Computed values

B2GP-PLYP-D3(BJ)//ωB97X-D3(BJ) predicts that gas-phase negative ion formation via e⁻ + ZrCl4(CO) → ZrCl3(CO) + Cl⁻ (remark: not checked against measurements) has a thermodynamic threshold energy at 0 K of 1.05 eV.
PBE0-D3(BJ) predicts that the gas-phase reaction CoI(CO)4 → Co(CO)4 + I has a Co-I bond length to the leaving ligand in the reactant of 2.583 Å, a sum of Wiberg-Mayer bond orders to the leaving ligand of 0.50, a relaxed stretching force constant of the bond being broken of 135 N/m, a Bader charge of the leaving ligand in the reactant of -0.29 e and a ΔE_elec for dissociation into unrelaxed fragments of 196 kJ mol⁻¹.
DFT (r2SCAN) predicts that polar orthorhombic (Pca21) ZrO2 with Ce on 6.25% of the cation sites ((001) film at -3% biaxial strain, one quasi-random Zr30Ce2O64 cell, uniform polarization reversal with oxygen crossing the cation planes, through Pbcm) (remark: not checked against measurements) has a polarization switching barrier of 102.0 meV per formula unit, an energy difference between the reversed and initial states at fixed dopant positions of -0.1 meV per formula unit and a spontaneous polarization P_s (half the switched charge along c) of 66.7 μC cm⁻².
r2SCAN-D4//ωB97X-D3(BJ) gives gaseous RuOI2⁺ (doublet, cation of: diiodooxoruthenium) a ΔE_elec (quartet − doublet) of 0.17 eV.
RPBE//rev-vdW-DF2 predicts that the elementary step CH2N* → CH2* + N* over the nitrogen-terminated (10-11) facet of ε-phase TaN (remark: not checked against measurements) has a surface reaction energy ΔE, each adsorbate in its own cell of -0.59 eV.
rev-vdW-DF2 gives the reaction SiH3F(a) → SiH2F(a) + H(a) on IrSi(011), Si termination, b < a < c axis convention (remark: it probably has a faster way to split; DFT didn't follow the whole path; the saddle is mainly another motion than the bond's breaking) a breaking Si-H bond distance at the TS of 1.53 Å, an imaginary frequency of the transition state (magnitude, rigid slab) of 24 cm⁻¹, a Q_ads^TS (Bader, net) of 0.02 e and a zero-point energy correction to the forward activation energy of -0.01 eV.
r2SCAN-D4//ωB97X-D3(BJ) gives the gas-phase DEA reaction VO2Cl + e⁻ → VO2⁻ + Cl (remark: not checked against measurements) a thermodynamic threshold energy at 0 K of 2.49 eV.
LAK + Landauer transport predicts that the N-doped Σ3 (112)[1-10] symmetric tilt grain boundary of fcc Rh (interstitially segregated, 5.65 solute atoms per square nanometre) (remark: the same calculation in r2SCAN missed its lab check on pure metals' clean boundaries; the solute changed the boundary's structure; may not be converged) has a ΔRA relative to the clean boundary of 0.093 fΩ m², an area-normalized resistance of 0.440 fΩ m², a mean electron reflectivity of 50.7 % and a Landauer conductance per unit cross-sectional area of 1.151 ×10¹⁵ S/m².
r2SCAN + a Boltzmann size-effect model gives tetragonal WSi2 (J ∥ [010] on (100), single crystal, Fuchs-Sondheimer-type diffuse surfaces with p = 0) (remark: not checked against measurements; its bulk resistivity comes from a calculation that missed its lab check) a square-wire resistivity at 295 K and 5 nm linewidth of 91.4 μΩ cm, a square-wire resistivity at 295 K and 10 nm linewidth of 54.0 μΩ cm and a square-wire resistivity at 295 K and 20 nm linewidth of 34.1 μΩ cm.
PBE0-D3(BJ)//ωB97X-D3(BJ) gives the gas-phase DEA pathway of Y(SiH3)Cl2 with YCl2⁻ as the ionic fragment and SiH3 as the neutral fragment (remark: not checked against measurements) a thermodynamic threshold energy at 0 K of 1.03 eV.
RPBE on rescaled r2SCAN geometries gives one N atom captured by the Ti monovacancy in TiSi2 in Fddd (remark: not checked against measurements) a log10 of the vacancy concentration per host atom required to trap 50% of the N at 100 °C of -9.6, a log10 of the vacancy concentration per host atom required to trap 50% of the N at 400 °C of -5.6 and a log10 of the vacancy concentration per host atom required to trap 50% of the N at 800 °C of -3.8.
r2SCAN+rVV10 on rescaled r2SCAN geometries predicts that one B atom captured by the Al monovacancy in ScAl3 in Pm-3m (remark: not checked against measurements) has a log10 of the vacancy concentration per host atom required to trap 50% of the B at 100 °C of -13.6, a log10 of the vacancy concentration per host atom required to trap 50% of the B at 400 °C of -8.2 and a log10 of the vacancy concentration per host atom required to trap 50% of the B at 800 °C of -5.7.
hybrid DFT (HSE06) gives the vacancy-carbon pair (V_Al–C_Al) in alpha-Al2O3 in R-3c (charge -1, spin 1/2, about C1 symmetry, nucleus: Al with 6 O at 1.83 to 1.98 Å, 1.93 Å from the atom with the most spin) (remark: the isotropic part lacks core polarization) a smallest-magnitude principal value of the ²⁷Al hyperfine tensor of -14.8 MHz, an intermediate-magnitude principal component of A(²⁷Al) of -18.9 MHz and a ²⁷Al principal hyperfine constant A_ii (largest in magnitude) of -19.0 MHz.
CCSD(T) with measured sublimation enthalpies and rev-vdW-DF2's formation energy of the solid predicts that the reaction 3 AlH3(N(CH3)3)(g) + Ni(CH2CHCH2)2(g) → NiAl3(s) + 3 N(CH3)3(g) + 2 CH3CHCH2(g) + 7/2 H2(g) has a reaction enthalpy at 298 K of -2.72 eV.
HSE06 on r2SCAN geometries predicts that one impact of a neutral 25 eV Ar atom on adsorbate-free monoclinic HfO2(-111) (incident along the normal, on a line that passes 0.83 Å from O 1.0 Å below the top and 1.46 Å from Hf 1.5 Å below the top, slab at 0 K, at the moment of the greatest force on the projectile) (remark: not checked against measurements; one trajectory, not a mean) has a potential energy change ΔE_pot from the resting slab and far-off projectile of 14.33 eV.
DFT (r2SCAN) gives an In atom (bonded to 4 O; to 5 O without the defect; 2.67 Å from the defect) at an O vacancy (charge +2; the missing O was bonded to 2 In and 2 Ga; nearest metals Ga at 2.2 Å, In at 2.3 Å, Ga at 2.3 Å, In at 2.7 Å and Zn at 3.0 Å) in glassy InGaZnO4 (remark: not checked against measurements; a learned potential made the glass; includes a lasting rearrangement of the glass; without the cell's charged background, about 0.2 eV higher per unit of positive charge; with the core hole its sign may differ) a ΔE_B(In 1s, initial state) with respect to the pristine-film In average of -0.11 eV and a defect-induced initial-state shift in the In 1s binding energy of the same atom of 0.05 eV.
r2SCAN + Landauer transport gives Mg substituting for Al at the (101)[010] symmetric tilt grain boundary in θ-CuAl2 (4.34 solute atoms per nm²) (remark: this method missed its lab check on pure metals' clean boundaries; a lower structure of the clean boundary exists; may not be converged) a ΔRA relative to the clean boundary of 0.168 fΩ m², an area-normalized resistance of 0.837 fΩ m², a mean electron reflectivity of 45.0 % and a Landauer conductance per unit cross-sectional area of 0.5375 ×10¹⁵ S/m².
ωB97M-V/SMD//B3LYP-D4 with 12 explicit outer waters and a learned potential's vibrations gives the aqueous conversion of [In(C2H7NO)(H2O)4]³⁺ (octahedral, singlet, ligand bound by 1 alcohol OH and 1 amine N, protonated at coordinated alcohol O) to [In(C2H8NO)(OH)(H2O)4]³⁺ (octahedral, singlet, ligand bound by 1 alcohol OH, protonated at amine N and coordinated alcohol O) (balanced by liquid water; ligand, in any protonation state: ethanolamine) (remark: not checked against measurements; unsure by about 10 kJ/mol; a structure keeps a stray imaginary mode) a standard-state Gibbs free energy change (25 °C) of 7.0 kJ mol⁻¹.
DFT (r2SCAN) gives an O atom (bonded to 4 In; 3.04 Å from the defect) at an O vacancy holding one H (charge +1; as H on metal; the missing O was bonded to 4 In; nearest metals In at 2.1 Å, In at 2.2 Å, In at 2.6 Å, In at 3.0 Å and In at 3.5 Å) in amorphous In-Zn oxide (In:Zn = 2:1) (remark: not checked against measurements; a learned potential made the glass; without the cell's charged background, about 0.2 eV higher per unit of positive charge; with the core hole its sign may differ) a ΔE_B(O 1s, initial state) with respect to the pristine-film O average of 0.08 eV and a defect-induced initial-state shift in the O 1s binding energy of the same atom of 0.01 eV.
r2SCAN+rVV10 gives an unsupported 6-cation-layer (001) slab cleaved from ferroelectric o-ZrO2 (Pca21) (P along c, 1 F⁻ added to the P+ surface and 1 H⁺ to the P− surface per 27 Å²) (remark: not checked against measurements; sensitive to the arrangement of H) a vacuum level of the positively polarized surface relative to the negatively polarized surface of -0.24 eV.
HSE06-D3(BJ)//r2SCAN+rVV10 predicts that the reaction B(C2H5)3(g) → B(C2H5)2* + C2H5* (dissociative adsorption; B(C2H5)2 goes to the N atom and C2H5 to the Ga atom) at two top atoms that surface each other across a trough (bare Ga and bare N) on clean GaN(10-10) (1.32 nm² cell) (remark: not checked against measurements) has a binding energy before reaction (negative if bound) of -1.79 eV and an energy of reaction, from isolated reactants to product of -2.04 eV.
optB88-vdW//rev-vdW-DF2 gives Zn(acac) adsorbed on Pt(111) (acac: acetylacetonate) (remark: the same calculation in rev-vdW-DF2 missed its lab check) a formation energy referenced to solid Zn and gas-phase CH4, H2O and H2 of 2.96 eV.
vdW-DF2 gives HfCp(NMe2)3 adsorbed on TiN(111), with a full layer of O in the places of the next N, and H on one O in three (associative (non-dissociative) adsorption at 0.62 nm⁻²) (remark: not checked against measurements; an idealized termination; at best metastable, as a reacted form is lower in r2SCAN+rVV10) an energy of adsorption, negative when adsorption is favorable of -1.05 eV.
PBE0-D3(BJ)//ωB97X-D3(BJ) predicts that the gas-phase dissociative electron attachment e⁻ + ZrCpCl → ZrCl + Cp⁻ (remark: not checked against measurements; a ground state's spin is unsure) has a thermodynamic threshold energy at 0 K of 3.18 eV.